Calculated properties

| compound | system | method | remark | activation barrier of the forward step, referenced to the local minimum just before the saddle point [eV] | reverse activation barrier from the local minimum immediately after the transition state [eV] |
|---|---|---|---|---|---|
| elementary step MoOF2* + * → MoF2* + O* on Mo(110) | - | non-spin-polarized r²SCAN+rVV10//rev-vdW-DF2 | the same calculation in rev-vdW-DF2 missed its lab check; these minima needn't be the lowest | 0.238 | 0.004 |
| reaction SiH3OC(CH3)(CHC(CH3)(O))* → SiH2OC(CH3)(CHC(CH3)(O))* + H* on NiSi(111) | - | non-spin-polarized r²SCAN+rVV10//rev-vdW-DF2 | the same calculation in rev-vdW-DF2 missed its lab check; these minima needn't be the lowest | 0.165 | 0.015 |
| elementary step SiHCl2* → SiCl2* + H* on the ZrSi2(021) surface | - | non-spin-polarized r²SCAN+rVV10//rev-vdW-DF2 | the same calculation in rev-vdW-DF2 missed its lab check; these minima needn't be the lowest | 0.142 | 0.123 |
| SiH3SiH2SiH2* dissociation into SiH2SiH2* and SiH3* on the PtSi(011) surface | - | non-spin-polarized r²SCAN+rVV10//rev-vdW-DF2 | the same calculation in rev-vdW-DF2 missed its lab check; these minima needn't be the lowest | 0.467 | 1.271 |
| elementary step CF3* + * → CF2* + F* on Ir(111) | - | non-spin-polarized r²SCAN+rVV10//rev-vdW-DF2 in VASP | the same calculation in rev-vdW-DF2 missed its lab check; these minima needn't be the lowest | 0.289 | 0.249 |
| reaction CH3CNCH3* → CH3NCCH2* + H* on MnP-type RhSi(011) | - | non-spin-polarized r²SCAN+rVV10//rev-vdW-DF2 in VASP | the same calculation in rev-vdW-DF2 missed its lab check; these minima needn't be the lowest | 1.280 | 0.945 |
| conversion of adsorbed CH3C(CH)CH2 and adsorbed oxygen into adsorbed CH3C(CH)CH and adsorbed OH on W(110) | - | non-spin-polarized r²SCAN+rVV10//rev-vdW-DF2 in VASP | the same calculation in rev-vdW-DF2 missed its lab check; these minima needn't be the lowest | 0.999 | 0.385 |
| surface reaction CCHCHCHC_ads → CHCHC_ads + CHC_ads over Ru(10-11) | - | non-spin-polarized r²SCAN+rVV10//rev-vdW-DF2 in VASP | the same calculation in rev-vdW-DF2 missed its lab check; these minima needn't be the lowest | 1.102 | 0.481 |
| conversion of adsorbed C2H5 and adsorbed oxygen into adsorbed C2H4 and adsorbed OH on Rh(211) | - | non-spin-polarized r²SCAN+rVV10//rev-vdW-DF2 | the same calculation in rev-vdW-DF2 missed its lab check; these minima needn't be the lowest | 0.866 | 1.020 |
| reaction Mo(NH3)* → Mo* + NH3* on β-Mo2N(001) | - | non-spin-polarized r²SCAN+rVV10//rev-vdW-DF2 | the same calculation in rev-vdW-DF2 missed its lab check; these minima needn't be the lowest | 0.748 | 0.147 |
| elementary step SiClCH3* → SiCH3* + Cl* on the CoSi(100) surface | - | non-spin-polarized r²SCAN+rVV10//rev-vdW-DF2 in VASP | the same calculation in rev-vdW-DF2 missed its lab check; these minima needn't be the lowest | 0.044 | 0.080 |
| elementary step CH3CHC* → CH2CHC* + H* on the Al3Ta(110) surface | - | non-spin-polarized r²SCAN+rVV10//rev-vdW-DF2 in VASP | the same calculation in rev-vdW-DF2 missed its lab check; these minima needn't be the lowest | 1.440 | 0.282 |
| reaction cyclo[CCHCHCHCH]* → CHCHCHCHC* on IrAl(110) | - | non-spin-polarized r²SCAN+rVV10//rev-vdW-DF2 | the same calculation in rev-vdW-DF2 missed its lab check; these minima needn't be the lowest | 0.771 | 0.140 |
| elementary step HCHO* → CH2* + O* on the RuAl(100) surface | - | non-spin-polarized r²SCAN+rVV10//rev-vdW-DF2 | the same calculation in rev-vdW-DF2 missed its lab check; these minima needn't be the lowest | 0.868 | 1.395 |
| reaction CH3CH2C* → CH3CHC* + H* on tetragonal MoSi2(112) | - | non-spin-polarized r²SCAN+rVV10//rev-vdW-DF2 in VASP | the same calculation in rev-vdW-DF2 missed its lab check; these minima needn't be the lowest | 1.214 | 1.155 |
| elementary step SiH2F* → SiHF* + H* on the Mo3Si(110) surface | - | non-spin-polarized r²SCAN+rVV10//rev-vdW-DF2 in VASP | the same calculation in rev-vdW-DF2 missed its lab check; these minima needn't be the lowest | 0.123 | 0.038 |
| the reaction MoCl5* → MoCl4* + Cl* on Mo5Si3(110) | - | non-spin-polarized r²SCAN+rVV10//rev-vdW-DF2 in VASP | the same calculation in rev-vdW-DF2 missed its lab check; these minima needn't be the lowest | 0.131 | 0.310 |
| reaction cyclo[CH2CH2CH2CH2CH]* → cyclo[CH2CH2CH2CHCH]* + H* on TiN(100) | - | non-spin-polarized r²SCAN+rVV10//rev-vdW-DF2 | the same calculation in rev-vdW-DF2 missed its lab check; these minima needn't be the lowest | 1.162 | 0.538 |
| reaction Ir(acac)* + H* → Ir* + Hacac* on IrSi(011) | Hacac: acetylacetone (enol), acac: acetylacetonate | non-spin-polarized r²SCAN+rVV10//rev-vdW-DF2 in VASP | the same calculation in rev-vdW-DF2 missed its lab check; these minima needn't be the lowest | 1.020 | 0.256 |
| C2H5* dissociation into CH3* and CH2* on the NbSi2(10-12) surface | - | non-spin-polarized r²SCAN+rVV10//rev-vdW-DF2 in VASP | the same calculation in rev-vdW-DF2 missed its lab check; these minima needn't be the lowest | 1.882 | 0.661 |
| the reaction Al(N(CH3)2)2Cl* → Al(N(CH3)2)Cl* + N(CH3)2* on RhAl(110) | - | non-spin-polarized r²SCAN+rVV10//rev-vdW-DF2 | the same calculation in rev-vdW-DF2 missed its lab check; these minima needn't be the lowest | 0.700 | 0.582 |
| elementary step Si3H8* → SiH3SiH2SiH2* + H* on the CoSi2(111) surface | - | non-spin-polarized r²SCAN+rVV10//rev-vdW-DF2 in VASP | the same calculation in rev-vdW-DF2 missed its lab check; these minima needn't be the lowest | 0.225 | 0.789 |